First-principles data

We ran r²SCAN on monoclinic TaMgNdBaO6 (space group P21) (temperature: 600) and found that its r2SCAN Boltzmann-transport lattice thermal conductivity κl along the best-conducting direction at 600 K is 2.16 W/m-K, its κL (avg., isotopically pure, 600 K, r2SCAN-BTE) is 2.07 W/m-K, its Γ_4ph/Γ_total of heat-carrying phonons at 600 K (r2SCAN, BTE) is 8.6 %, its phonon mean free path at 50% cumulative lattice thermal conductivity at 600 K (BTE, r2SCAN) is 26.0 nm, its lattice contribution to the thermal conductivity along a at 600 K (Boltzmann transport, r2SCAN functional) is 2.16 W/m-K and its r2SCAN lattice thermal conductivity κL in the b direction at 600 K from the phonon Boltzmann equation is 2.07 W/m-K.

When orthorhombic V2SiO5 (space group Fddd) (temperature: 600) is calculated with r²SCAN (remark: without scattering by spins), the r2SCAN Boltzmann-transport lattice thermal conductivity κl along the best-conducting direction at 600 K is 6.77 W/m-K, the κL (avg., isotopically pure, 600 K, r2SCAN-BTE) is 5.53 W/m-K, the lattice contribution to the thermal conductivity along a at 600 K (Boltzmann transport, r2SCAN functional) is 6.77 W/m-K, the r2SCAN lattice thermal conductivity κL in the b direction at 600 K from the phonon Boltzmann equation is 6.62 W/m-K and the lattice thermal conductivity κL in the c direction at 600 K from the phonon BTE with the r2SCAN functional is 3.19 W/m-K.

We ran r²SCAN on monoclinic TaLaO4 (temperature: 600) and found that its r2SCAN Boltzmann-transport lattice thermal conductivity κl along the best-conducting direction at 600 K is 2.52 W/m-K, its κL (avg., isotopically pure, 600 K, r2SCAN-BTE) is 1.84 W/m-K, its Γ_4ph/Γ_total of heat-carrying phonons at 600 K (r2SCAN, BTE) is 16.0 %, its phonon mean free path at 50% cumulative lattice thermal conductivity at 600 K (BTE, r2SCAN) is 3.3 nm, its lattice contribution to the thermal conductivity along a at 600 K (Boltzmann transport, r2SCAN functional) is 1.34 W/m-K and its r2SCAN lattice thermal conductivity κL in the b direction at 600 K from the phonon Boltzmann equation is 1.69 W/m-K.

When In2AsP (space group I-42d) (temperature: 600) is calculated with r²SCAN, the r2SCAN Boltzmann-transport lattice thermal conductivity κl along the best-conducting direction at 600 K is 14.99 W/m-K, the κL (avg., isotopically pure, 600 K, r2SCAN-BTE) is 14.97 W/m-K, the Γ_4ph/Γ_total of heat-carrying phonons at 600 K (r2SCAN, BTE) is 41.7 %, the phonon mean free path at 50% cumulative lattice thermal conductivity at 600 K (BTE, r2SCAN) is 437.9 nm, the lattice contribution to the thermal conductivity along a at 600 K (Boltzmann transport, r2SCAN functional) is 14.94 W/m-K and the r2SCAN lattice thermal conductivity κL in the b direction at 600 K from the phonon Boltzmann equation is 14.94 W/m-K.

When yttrium aluminum gallium garnet (Al2Ga3Y3O12) (temperature: 600) is calculated with r²SCAN, the r2SCAN Boltzmann-transport lattice thermal conductivity κl along the best-conducting direction at 600 K is 4.82 W/m-K, the Γ_4ph/Γ_total of heat-carrying phonons at 600 K (r2SCAN, BTE) is 5.1 %, the phonon mean free path at 50% cumulative lattice thermal conductivity at 600 K (BTE, r2SCAN) is 47.7 nm, the lattice contribution to the thermal conductivity along a at 600 K (Boltzmann transport, r2SCAN functional) is 4.82 W/m-K, the r2SCAN lattice thermal conductivity κL in the b direction at 600 K from the phonon Boltzmann equation is 4.82 W/m-K and the lattice thermal conductivity κL in the c direction at 600 K from the phonon BTE with the r2SCAN functional is 4.82 W/m-K.

When SrLaAl3O7 (space group Cmm2) (temperature: 600) is calculated with r²SCAN, the r2SCAN Boltzmann-transport lattice thermal conductivity κl along the best-conducting direction at 600 K is 2.23 W/m-K, the κL (avg., isotopically pure, 600 K, r2SCAN-BTE) is 1.91 W/m-K, the Γ_4ph/Γ_total of heat-carrying phonons at 600 K (r2SCAN, BTE) is 22.0 %, the phonon mean free path at 50% cumulative lattice thermal conductivity at 600 K (BTE, r2SCAN) is 9.3 nm, the lattice contribution to the thermal conductivity along a at 600 K (Boltzmann transport, r2SCAN functional) is 1.96 W/m-K and the r2SCAN lattice thermal conductivity κL in the b direction at 600 K from the phonon Boltzmann equation is 2.23 W/m-K.